| crystal | theory | remark | reaction energy (each species adsorbed separately) [eV] |
|---|---|---|---|
| RuH(PF3)3* → RuH(PF3)2* + PF3* on Ru(0001) | optB88-vdW//rev-vdW-DF2 | this method puts whole depositions too far uphill; a bond is so stretched that an adsorbate may be little more than its pieces; a ligand is bound by another atom than usual | -0.19 |
| the reaction SiHF* → SiF* + H* on Mo(321) | optB88-vdW//rev-vdW-DF2 | not checked against measurements | -0.49 |